First-principles data

RPBE at r2SCAN's lattice gives Sn on Si's site next to interstitial O in alpha-quartz SiO2 (space group P3221) (charge 0, C1 symmetry) an O–O bond length at the defect of 1.528 Å.
HSE06 at r2SCAN's lattice gives a pair made of an O self-interstitial and an O self-interstitial in beta-Ga2O3 (Ci-symmetric center with net charge -2) an O–O bond length at the defect of 1.392 Å.
PBEsol at r2SCAN's lattice predicts that a pair made of an O self-interstitial and Sn incorporated on the Hf sublattice in monoclinic HfO2 (net charge 0, oxygen site of coordination number 3, defect symmetry C1) has an O–O bond length at the defect of 1.478 Å.
RPBE at r2SCAN's lattice gives Al on Ga's site next to interstitial O in InGaZnO4 (space group P2/m) (Ga and Zn ordered in rows, charge 0, Cs symmetry) an O–O bond length at the defect of 1.458 Å and a mean Al–O distance (defect Al to 5 O neighbours) of 1.847 Å.
r2SCAN gives a pair made of an O self-interstitial and La incorporated on the Al sublattice in corundum (Al2O3) (q = +1, point group C1) an O–O bond length at the defect of 1.351 Å and a net spin magnetic moment of 1 μ_B.